{"formula": "Zr4GaC2S", "sg": "P-6m2", "xc": "SevenNet-0 (machine-learned potential)", "elastic stiffness c44 [GPa]": 54.32, "polycrystalline Poisson's ratio ν (Hill average)": 0.324, "polycrystalline longitudinal elastic wave velocity v_l [km s⁻¹]": 5.756, "isotropic aggregate V_S [km s⁻¹]": 2.935, "elastic-constant Debye temperature T_D [K]": 384.2}
{"formula": "defect chalcopyrite cadmium thioaluminate", "xc": "PET-OMAD-S (machine-learned potential)", "elastic stiffness c44 [GPa]": 31.65, "polycrystalline Poisson's ratio ν (Hill average)": 0.264, "polycrystalline longitudinal elastic wave velocity v_l [km s⁻¹]": 4.735, "isotropic aggregate V_S [km s⁻¹]": 2.681, "elastic-constant Debye temperature T_D [K]": 316.4}
{"formula": "Ir2TaMg", "sg": "P4/mmm, tetragonal", "xc": "PET-OMAD-S (machine-learned potential)", "elastic stiffness c44 [GPa]": 111.3, "polycrystalline Poisson's ratio ν (Hill average)": 0.287, "polycrystalline longitudinal elastic wave velocity v_l [km s⁻¹]": 4.240, "isotropic aggregate V_S [km s⁻¹]": 2.316, "elastic-constant Debye temperature T_D [K]": 309.2}
{"formula": "RuTiLiP", "sg": "F-43m, cubic", "xc": "PBEsol", "elastic stiffness c44 [GPa]": 117.7, "polycrystalline Poisson's ratio ν (Hill average)": 0.301, "polycrystalline longitudinal elastic wave velocity v_l [km s⁻¹]": 6.785, "isotropic aggregate V_S [km s⁻¹]": 3.617, "elastic-constant Debye temperature T_D [K]": 519.9}
{"formula": "Al3AgY3Ge2", "sg": "P-62m, hexagonal", "xc": "PET-MAD-S 1.6 (machine-learned potential)", "elastic stiffness c44 [GPa]": 59.37, "polycrystalline Poisson's ratio ν (Hill average)": 0.265, "polycrystalline longitudinal elastic wave velocity v_l [km s⁻¹]": 4.989, "isotropic aggregate V_S [km s⁻¹]": 2.821, "elastic-constant Debye temperature T_D [K]": 341.8}
{"formula": "InScY2N4", "sg": "P4/mmm, tetragonal", "xc": "PBEsol", "elastic stiffness c44 [GPa]": 123.9, "polycrystalline Poisson's ratio ν (Hill average)": 0.220, "polycrystalline longitudinal elastic wave velocity v_l [km s⁻¹]": 7.395, "isotropic aggregate V_S [km s⁻¹]": 4.431, "elastic-constant Debye temperature T_D [K]": 617.4}
{"formula": "CuAuAl4", "sg": "I422, tetragonal", "xc": "PET-MAD-S 1.6 (machine-learned potential)", "elastic stiffness c44 [GPa]": 21.56, "polycrystalline Poisson's ratio ν (Hill average)": 0.366, "polycrystalline longitudinal elastic wave velocity v_l [km s⁻¹]": 5.040, "isotropic aggregate V_S [km s⁻¹]": 2.319, "elastic-constant Debye temperature T_D [K]": 309.4}
{"formula": "LiCa2SrN", "sg": "P4/mmm, tetragonal", "xc": "PET-OMAD-S (machine-learned potential)", "elastic stiffness c44 [GPa]": 18.53, "polycrystalline Poisson's ratio ν (Hill average)": 0.244, "polycrystalline longitudinal elastic wave velocity v_l [km s⁻¹]": 5.272, "isotropic aggregate V_S [km s⁻¹]": 3.067, "elastic-constant Debye temperature T_D [K]": 343.2}
{"formula": "NbTaTi2N4", "sg": "P3m1, trigonal", "xc": "SevenNet-l3i5 (machine-learned potential)", "elastic stiffness c44 [GPa]": 38.59, "polycrystalline Poisson's ratio ν (Hill average)": 0.417, "polycrystalline longitudinal elastic wave velocity v_l [km s⁻¹]": 6.054, "isotropic aggregate V_S [km s⁻¹]": 2.286, "elastic-constant Debye temperature T_D [K]": 330.6}
{"formula": "Na2KP", "sg": "Fm-3m, cubic", "xc": "PBEsol", "elastic stiffness c44 [GPa]": 16.81, "polycrystalline Poisson's ratio ν (Hill average)": 0.252, "polycrystalline longitudinal elastic wave velocity v_l [km s⁻¹]": 4.632, "isotropic aggregate V_S [km s⁻¹]": 2.669, "elastic-constant Debye temperature T_D [K]": 310.1}
{"formula": "In5AgS4Se4", "sg": "P-42m, tetragonal", "xc": "PBEsol", "elastic stiffness c44 [GPa]": 17.85, "polycrystalline Poisson's ratio ν (Hill average)": 0.290, "polycrystalline longitudinal elastic wave velocity v_l [km s⁻¹]": 3.127, "isotropic aggregate V_S [km s⁻¹]": 1.701, "elastic-constant Debye temperature T_D [K]": 189.7}
{"formula": "VNaK2O8", "sg": "I-42m, tetragonal", "xc": "MACE-MPA-0 (machine-learned potential)", "remark": "doubtful: it relaxed to a cell whose proportions differ from the given one's by over 8%", "elastic stiffness c44 [GPa]": 9.18, "highest zone-center phonon frequency of the computed cell [1/cm]": 887.9, "ΔH_mix relative to K3VO8 (I-42m) and Na3VO8 (I-42m) [meV/atom]": 25.70, "polycrystalline Poisson's ratio ν (Hill average)": 0.391}